Computed values

tetragonal Ir$_{11}$PdTa$_{4}$ in #123, middle pair
functional: HSE12s
remark: doubtful: it includes the strain energy of another functional's geometry
pair interaction energy E$_{int}$ (negative values indicate attraction): 0.096 eV

triclinic Au$_{2}$SiSb$_{5}$Se$_{6}$ in #1, middle pair
functional: BEEF-vdW
remark: doubtful: it includes the strain energy of another functional's geometry
pair interaction energy E$_{int}$ (negative values indicate attraction): 0.039 eV

orthorhombic Ag$_{3}$Ni$_{6}$NbTi$_{5}$ in #65, middle pair
functional: DFT-LDA
remark: doubtful: it includes the strain energy of another functional's geometry
pair interaction energy E$_{int}$ (negative values indicate attraction): -0.037 eV

trigonal In$_{7}$HfPt$_{12}$ in #156, middle pair
functional: hybrid DFT (HSE06)
remark: doubtful: it includes the strain energy of another functional's geometry
pair interaction energy E$_{int}$ (negative values indicate attraction): -0.732 eV

Ga8BiSe7 in Aem2, far pair
functional: DFT-LDA
remark: doubtful: it includes the strain energy of another functional's geometry
pair interaction energy E$_{int}$ (negative values indicate attraction): -0.021 eV

Ru4SeCl9Br2 in Pmm2, far pair
functional: HSE06+D3(BJ)
remark: doubtful: it includes the strain energy of another functional's geometry
pair interaction energy E$_{int}$ (negative values indicate attraction): 0.344 eV

triclinic Sn$_{3}$Ge$_{6}$Si$_{14}$P in #1, middle pair
functional: vdW-DF2
remark: doubtful: it includes the strain energy of another functional's geometry
pair interaction energy E$_{int}$ (negative values indicate attraction): 0.497 eV

monoclinic V$_{7}$ScTa$_{4}$ in #10, far pair
functional: TPSS
remark: doubtful: it includes the strain energy of another functional's geometry
pair interaction energy E$_{int}$ (negative values indicate attraction): -0.054 eV

monoclinic Nb$_{2}$PbLi$_{5}$O$_{8}$ in #3, close pair
functional: DFT (r2SCAN)
remark: doubtful: a label or description may not fit the structure that was computed
pair interaction energy E$_{int}$ (negative values indicate attraction): -2.183 eV

monoclinic Ga$_{2}$In$_{4}$B$_{2}$As$_{7}$N in #8, far pair
functional: r²SCAN+D3(BJ)
remark: doubtful: the reference from which the result counts may be unsound
pair interaction energy E$_{int}$ (negative values indicate attraction): -0.162 eV

monoclinic Al$_{7}$GeC$_{4}$O$_{4}$ in #12, far pair
functional: PET-MAD-S 1.6+D3(BJ) (machine-learned potential)
pair interaction energy E$_{int}$ (negative values indicate attraction): 0.652 eV

orthorhombic In$_{2}$Cu$_{7}$FeMg$_{2}$ in #35, close pair
functional: DFT (PBEsol)
remark: doubtful
pair interaction energy E$_{int}$ (negative values indicate attraction): -0.317 eV

rhombohedral MgLi$_{6}$Na$_{9}$ in #160, middle pair
functional: PET-OMat-S (machine-learned potential)
remark: doubtful: the cells may differ in a second way, such as a distortion that only some of them made, so their differences needn't come from the stated change
pair interaction energy E$_{int}$ (negative values indicate attraction): -0.219 eV

monoclinic In$_{4}$AuPd$_{7}$ in #8, far pair
functional: DFT (PBEsol)
remark: doubtful: the reference from which the result counts may be unsound
pair interaction energy E$_{int}$ (negative values indicate attraction): 0.098 eV

orthorhombic Co$_{4}$Mo$_{4}$VTi$_{7}$ in #38, middle pair
functional: HSE12s
remark: doubtful: it includes the strain energy of another functional's geometry
pair interaction energy E$_{int}$ (negative values indicate attraction): 0.108 eV

orthorhombic Ag$_{9}$Au$_{2}$Pt$_{16}$ in #44, close pair
functional: EAM (force field)
pair interaction energy E$_{int}$ (negative values indicate attraction): -0.084 eV